{"formula": "single N atom adsorbed on Rh(111) with 1.3 preadsorbed hexafluoroacetylacetonate ligands per nm²", "case": "1.57 nm² cell, hfac: hexafluoroacetylacetonate", "xc": "optB88-vdW//rev-vdW-DF2", "remark": "the same calculation in rev-vdW-DF2 missed its lab check on clean surfaces", "formation energy referenced to gas-phase NH3 and H2 [eV]": 0.39}
{"formula": "SiH2Cl(ads) on NbSi2(10-12) (Si-term., 7.8 CH3/nm² preadsorbed)", "case": "1.53 nm² cell", "xc": "optB88-vdW//rev-vdW-DF2", "remark": "the same calculation in rev-vdW-DF2 missed its lab check on clean surfaces; the surface itself rearranges; the layer rearranges into a higher form than its reference, and a lower one may exist; may include a further rebuilding of the surface", "formation energy taking SiH4(g), HCl(g) and H2(g) as reference states [eV]": -0.94, "coverage-induced change in adsorption energy from the clean surface (positive if weaker) [eV]": 0.66}
{"formula": "adsorbed cyclo-C(CH3)CH2CH2CHCH on the (100) surface of iridium", "xc": "RPBE//rev-vdW-DF2", "remark": "the same calculation in rev-vdW-DF2 missed its lab check", "formation energy referenced to gas-phase CH4 and H2 [eV]": 5.95}
{"formula": "substitutional F at the O site in low-density amorphous InGaZnO4 (ρ = 4.75 g/cm³)", "case": "mean over 5 sites with 1 In + 1 Ga around the defect's anion, Fermi level at the conduction band minimum, against ½F2 and ½O2", "xc": "DFT-HSE06", "remark": "a learned potential made the glass; not checked against measurements; some of its traps are shallow in r2SCAN, and may ionise in a larger cell", "charged-state formation energy (q = -1) [eV]": -0.20}
{"formula": "Ga-on-As defect near the interface of Al2O3 on an As-terminated GaAs(001) substrate", "case": "1.5 Å into the GaAs from interface 2, the lower As-terminated (001) face of GaAs against Al2O3, at a site bonded to 1 Al + 1 As + 2 Ga, Fermi level at the VBM of GaAs, against α-Ga and grey As", "xc": "DFT-HSE06", "remark": "one site in one model; includes a wider rearrangement of the stack; not converged with the cell's size; a hybrid's energy for a metal is a doubtful reference; not checked against measurements", "ΔH_f (q = +2) [eV]": 0.46, "ΔH_f (q = +1) [eV]": 0.81}
{"formula": "N on O's site near the interface of amorphous SiO2 on amorphous InGaZnO4", "case": "5.5 Å into the amorphous SiO2 from interface 1, at a site bonded to 2 Si, Fermi level at the VBM of amorphous InGaZnO4, against N2 molecules and O2 molecules", "xc": "DFT-HSE06", "remark": "one site in one model; not checked against measurements", "ΔH_f (q = +1) [eV]": 4.26, "ΔH_f (q = 0) [eV]": 5.38, "ΔH_f (q = -1) [eV]": 8.24}
{"formula": "H interstitial near the SiO2/4H-SiC(11-20) interface", "case": "1.8 Å into the amorphous SiO2 from interface 1, bonded to 1 O at charge +1, bonded to 1 O at charge -1, Fermi level at the VBM of 4H-SiC, against H2 molecules", "xc": "DFT-HSE06", "remark": "one site in one model; the H stays a proton, with its electrons on the stack's own atoms; not checked against measurements", "ΔH_f (q = 0) [eV]": -0.49, "ΔH_f (q = -1) [eV]": 0.99}
{"formula": "SiHI2(ads) on CoSi2(111) (Si-term., 6.3 CH2CHCH2/nm² preadsorbed)", "case": "1.12 nm² cell", "xc": "RPBE//rev-vdW-DF2", "remark": "the same calculation in rev-vdW-DF2 missed its lab check on clean surfaces; the surface itself rearranges; only a state on top of the layer, and a chemisorbed one may have been missed; the search may have missed a lower arrangement of the layer", "formation energy taking HI(g), SiH4(g) and H2(g) as reference states [eV]": 0.37}
{"formula": "HfH(NH2)Cp adsorbed on Hf/N-terminated HfN(100)", "xc": "RPBE//rev-vdW-DF2", "remark": "the same calculation in rev-vdW-DF2 missed its lab check", "formation energy taking Hf(s), CH4(g), NH3(g) and H2(g) as the reference states [eV]": 3.93}
{"formula": "SiH3SiH2 adsorbed on Co/Si-terminated CoSi(100) precovered with 1.9 (EtCp) per nm²", "case": "1.56 nm² cell", "xc": "r2SCAN+rVV10//rev-vdW-DF2", "remark": "the same calculation in rev-vdW-DF2 missed its lab check on clean surfaces; the slab's lower magnetic state isn't used", "formation energy referenced to gas-phase SiH4 and H2 [eV]": -2.79}
{"formula": "SiH3 on Ru(0001) precovered with C5HF6O2 (hfac) at 1.3 per nm²", "case": "1.59 nm² cell, hfac: hexafluoroacetylacetonate", "xc": "rev-vdW-DF2", "remark": "this method missed its lab check on clean surfaces", "formation energy referenced to gas-phase SiH4 and H2 [eV]": -2.62}
{"formula": "interstitial C near the interface of SiO2 on Si(001) (model 2)", "case": "1.3 Å into the Si from interface 1, bonded to 3 Si at charge +1, bonded to 3 Si at charge -2, Fermi level at the VBM of Si, against graphite", "xc": "HISS", "remark": "one site in one model; its rebonding leaves an atom further out short of a bond; not checked against measurements", "ΔH_f (q = -2) [eV]": 5.82}